Simulation summary

Within BSE on r2SCAN, orthorhombic HF [Cmc2<sub>1</sub>] is found to have a linear dichroism in F K-edge XAS of 3.71 Mb and a BSE depth of the lowest-energy F K-edge XAS peak below the CBM of 3.4 eV.
Within BSE on r2SCAN, NOF3 [R3m] is found to have a linear dichroism in F K-edge XAS of 3.19 Mb and a BSE depth of the lowest-energy F K-edge XAS peak below the CBM of 7.4 eV.
Within BSE on r2SCAN, rhombohedral BaGeF<sub>6</sub> [R-3m] is found to have a linear dichroism in F K-edge XAS of 0.57 Mb and a BSE depth of the lowest-energy F K-edge XAS peak below the CBM of 3.5 eV.